Hf4CN3 (Pm-3m)
functional: rev-vdW-DF2
density of states within about 0.4 eV of the Fermi level: 0.275 states/eV per atom

Nb6BiSb (Pm-3), neutral point defect V_Sb, cell size N_atoms = 32
functional: r2SCAN meta-GGA
remark: doubtful
density of states within about 0.4 eV of the Fermi level: 0.772 states/eV per atom

fluorite-type PtAl2 (Fm-3m)
functional: GGA-PBEsol
density of states within about 0.4 eV of the Fermi level: 0.386 states/eV per atom

TiMo3N4 (P-3m1)
functional: r2SCAN meta-GGA
density of states within about 0.4 eV of the Fermi level: 0.377 states/eV per atom

Si6GeC5 (C2)
functional: vdW-DF-C09
remark: doubtful
density of states within about 0.4 eV of the Fermi level: 0.125 states/eV per atom

MoTaS4 (P-6m2)
functional: r2SCAN meta-GGA
density of states within about 0.4 eV of the Fermi level: 0.328 states/eV per atom

ordered W0.5Mo0.5N (Pmm2), point defect O_N (next to 2 Mo and 4 W), substitution level 1/16
functional: GGA-PBE
density of states within about 0.4 eV of the Fermi level: 0.527 states/eV per atom

rutile VO2 (P42/mnm), neutral V vacancy, 24-atom cell
functional: GGA-PBE
density of states within about 0.4 eV of the Fermi level: 0.301 states/eV per atom
spin polarisation near the Fermi level: 64.86 %
net spin moment of the cell: 2.979 μB
largest spin moment on one atom: 0.838 μB